Computed values

compound & space group & theory & result \\
\hline
C$_{6}$H$_{6}$AsBrO$_{3}$ & No. 14 & r2SCAN+rVV10 & quadrupole coupling size (Br) 551 MHz; highest NQR line (Br) 276 MHz \\
V$_{2}$ZnCaO$_{6}$ & No. 2 & r2SCAN+U & quadrupole coupling size (Zn) 11.3 MHz; highest NQR line (Zn) 3.06 MHz \\
WZrCa$_{2}$O$_{6}$ & No. 14 & r2SCAN+U & quadrupole coupling size (Zr) 24.4 MHz; highest NQR line (Zr) 6.94 MHz; field gradient Vzz (W) -22.9 ×10²¹ V/m²; field gradient's asymmetry (W) 0.18 \\
AlPdTa & No. 107 & r²SCAN & quadrupole coupling size (Pd) 4.18 MHz; highest NQR line (Pd) 1.26 MHz; field gradient Vzz (Al) -0.92 ×10²¹ V/m²; field gradient's asymmetry (Al) 0.00; quadrupole coupling size (Al) 3.26 MHz; highest NQR line (Al) 0.977 MHz \\
Ag$_{2}$TiZr$_{2}$ & No. 65 & r²SCAN & quadrupole coupling size (Ti) 2.24 MHz; highest NQR line (Ti) 0.461 MHz; field gradient Vzz (Ag) 1.35 ×10²¹ V/m²; field gradient's asymmetry (Ag) 0.35 \\
BiLa$_{2}$As$_{3}$ & No. 44 & r2SCAN+rVV10 & quadrupole coupling size (Bi) 270 MHz; highest NQR line (Bi) 44.6 MHz \\
Li$_{5}$NBr$_{2}$ & No. 71 & r²SCAN & quadrupole coupling size (Br) 19.3 MHz; highest NQR line (Br) 9.81 MHz \\
PtIrCaGe$_{2}$ & No. 119 & r²SCAN & quadrupole coupling size (Ge) 15.9 MHz; highest NQR line (Ge) 2.62 MHz \\
UNaCs$_{2}$OF$_{5}$ & No. 107 & r2SCAN+U & quadrupole coupling size (Na) 0.106 MHz; highest NQR line (Na) 0.056 MHz; field gradient Vzz (O) -2.02 ×10²¹ V/m²; field gradient's asymmetry (O) 0.05; quadrupole coupling size (O) 1.25 MHz; highest NQR line (O) 0.375 MHz \\
HfZrSi2O8 & I-4m2 & r²SCAN & quadrupole coupling size (Zr) 23.8 MHz; highest NQR line (Zr) 7.15 MHz \\
CaTlCsCl$_{6}$ & No. 149 & r2SCAN+rVV10 & quadrupole coupling size (Cl) 24.3 MHz; highest NQR line (Cl) 12.3 MHz \\
AgTaHf$_{2}$ & No. 123 & r²SCAN & quadrupole coupling size (Ta) 956 MHz; highest NQR line (Ta) 205 MHz; field gradient Vzz (Ag) -5.28 ×10²¹ V/m²; field gradient's asymmetry (Ag) 0.00 \\
ZnRb$_{2}$CsF$_{6}$ & No. 14 & r²SCAN & quadrupole coupling size (Rb) 8.30 MHz; highest NQR line (Rb) 4.73 MHz; field gradient Vzz (Zn) -4.71 ×10²¹ V/m²; field gradient's asymmetry (Zn) 0.23; quadrupole coupling size (Zn) 13.9 MHz; highest NQR line (Zn) 4.13 MHz \\
C$_{32}$H$_{32}$N$_{2}$O$_{4}$Zn & No. 5 & r2SCAN+rVV10 & quadrupole coupling size (Zn) 16.8 MHz; highest NQR line (Zn) 4.55 MHz \\
BiSn$_{3}$Mg$_{4}$Ba$_{2}$ & No. 115 & r²SCAN & quadrupole coupling size (Bi) 544 MHz; highest NQR line (Bi) 90.7 MHz \\
Au3GeBi & Imma & r²SCAN & quadrupole coupling size (Bi) 37.3 MHz; highest NQR line (Bi) 6.19 MHz \\
Ga$_{3}$Sr & No. 194 & r²SCAN & quadrupole coupling size (Ga) 2.48 MHz; highest NQR line (Ga) 1.25 MHz \\
ScS$_{2}$H & No. 36 & r2SCAN+rVV10 & quadrupole coupling size (H) 0.144 MHz; highest NQR line (H) 0.109 MHz \\
TbKS$_{2}$ & No. 166 & r2SCAN+rVV10 & quadrupole coupling size (S) 0.039 MHz; highest NQR line (S) 0.019 MHz \\
Mg2Cu2Si & C2/c & r²SCAN & quadrupole coupling size (Cu) 24.2 MHz; highest NQR line (Cu) 12.7 MHz; field gradient Vzz (Si) -2.48 ×10²¹ V/m²; field gradient's asymmetry (Si) 0.16 \\
Ti$_{3}$CuNa$_{3}$S$_{8}$ & No. 166 & r²SCAN & quadrupole coupling size (Cu) 11.2 MHz; highest NQR line (Cu) 5.58 MHz; field gradient Vzz (Ti) 3.19 ×10²¹ V/m²; field gradient's asymmetry (Ti) 0.08; quadrupole coupling size (Ti) 19.1 MHz; highest NQR line (Ti) 4.08 MHz \\
Pt$_{6}$RuTa$_{2}$ & No. 12 & r²SCAN & quadrupole coupling size (Ru) 58.0 MHz; highest NQR line (Ru) 17.0 MHz \\
NH$_{4}$Al(CO$_{3}$)(OH)$_{2}$ & No. 62 & r2SCAN+rVV10 & quadrupole coupling size (Al) 2.04 MHz; highest NQR line (Al) 0.611 MHz; field gradient Vzz (C) 2.82 ×10²¹ V/m²; field gradient's asymmetry (C) 0.37 \\
InBr2F & Immm & r2SCAN+rVV10 & quadrupole coupling size (Br) 216 MHz; highest NQR line (Br) 110 MHz; field gradient Vzz (F) 14.3 ×10²¹ V/m²; field gradient's asymmetry (F) 0.01 \\
SnSc$_{3}$Na$_{3}$Se$_{8}$ & No. 166 & r2SCAN+rVV10 & quadrupole coupling size (Sc) 1.39 MHz; highest NQR line (Sc) 0.289 MHz; field gradient Vzz (Sn) -2.16 ×10²¹ V/m²; field gradient's asymmetry (Sn) 0.00 \\
CaMgSn5 & Cmmm & r²SCAN & quadrupole coupling size (Mg) 3.41 MHz; highest NQR line (Mg) 0.971 MHz \\
Ba2Pt3ZnSn4 & P-4m2 & r²SCAN & quadrupole coupling size (Zn) 6.33 MHz; highest NQR line (Zn) 1.90 MHz \\
C$_{12}$H$_{7}$Cl$_{4}$NO$_{2}$S & No. 2 & r2SCAN+rVV10 & quadrupole coupling size (S) 7.30 MHz; highest NQR line (S) 3.66 MHz \\
BiLiSeS & No. 160 & r²SCAN & quadrupole coupling size (S) 0.072 MHz; highest NQR line (S) 0.036 MHz \\
WMnLa$_{3}$O$_{6}$S$_{3}$ & No. 176 & r²SCAN & quadrupole coupling size (Mn) 6.71 MHz; highest NQR line (Mn) 2.01 MHz; field gradient Vzz (W) -48.4 ×10²¹ V/m²; field gradient's asymmetry (W) 0.00; field gradient Vzz (O) 3.76 ×10²¹ V/m²; field gradient's asymmetry (O) 0.85 \\
Mn$_{4}$NbSc & No. 160 & r²SCAN & quadrupole coupling size (Nb) 18.9 MHz; highest NQR line (Nb) 3.14 MHz \\
Sn$_{3}$Sc$_{4}$La$_{2}$O$_{2}$ & No. 139 & r²SCAN & quadrupole coupling size (Sc) 10.9 MHz; highest NQR line (Sc) 2.31 MHz; field gradient Vzz (O) -1.21 ×10²¹ V/m²; field gradient's asymmetry (O) 0.00; quadrupole coupling size (O) 0.749 MHz; highest NQR line (O) 0.225 MHz \\